Computed values

VCoGe (I4mm)
functional: r2SCAN
heat of formation: -0.05 eV/atom

HfZr3Se8 (P-4m2)
functional: PBEsol
remark: doubtful: the gap is so narrow that the bands may be inverted
electron effective mass m*: 0.47 m0

CoNiAgAl3 (I4/mmm), I4/mmm order with 100% unlike pairs
functional: TM
calculated band-gap energy: 0.00 eV

wurtzite magnesium telluride, +5.4% shear strain between [1-100] and [11-20]
functional: PBEsol
calculated direct band gap: 2.277 eV
experimental value: unstrained MgTe (β, wurtzite, P63mc): band gap = 3.49 eV (direct)

ZrCo6Si6 (P6/mmm), +2.25% shear strain between [1-100] and [0001]
functional: r2SCAN
average DOS within approximately ±0.4 eV of the Fermi level: 0.536 states/eV per atom
strain energy per atom: 2.473 meV per atom
τ_shear: 2.977 GPa

CsCl-type ZnY
functional: LDA
average DOS within approximately ±0.2 eV of the Fermi level: 1.167 states/eV per atom
average electron speed at the Fermi level: 2.835 10⁵ m/s

W3MoO12 (Pmm2), +1% biaxial strain in the (010) plane, other dimensions held
functional: r2SCAN
remark: doubtful
electron effective mass m*: 0.27 m0

CaIn2Te4 (I422)
functional: PET-OMat-S (machine-learned potential)
average volume per atom: 35.0 A^3/atom

BaCdAsF (P4/nmm), -0.75% uniaxial strain along [001]
functional: PBEsol
average volume per atom: 22.7 A^3/atom

ScCu3AlO6 (R3m)
functional: r2SCAN
average DOS within approximately ±0.4 eV of the Fermi level: 0.421 states/eV per atom
DOS spin polarization near E_F: -80.32 %
maximum local spin moment: 0.673 μB

Ag3TlHfS4 (P-43m)
functional: PBEsol
elastic constant C44: 1.86 GPa
polycrystalline Poisson's ratio ν (Hill average): 0.434
polycrystalline longitudinal sound velocity: 2.888 km/s

Mo3NbSe8 (P-6m2)
functional: rev-vdW-DF2
heat of formation: -0.72 eV/atom

Ga2ScAlO6 (C2/m), on the lattice of Lu2ScAlO6
functional: WC
hole effective mass (harmonic mean over directions): 0.811 m0

CuCoP2O7 (C2), at 4 GPa
functional: r2SCAN0
remark: doubtful
magnetic moment: 0.36 μB per atom

AuCuZn2 (Pmmn)
functional: PBEsol
average DOS within approximately ±0.2 eV of the Fermi level: 0.280 states/eV per atom

GaAlNSb (P3m1)
functional: OFR2
average volume per atom: 18.8 A^3/atom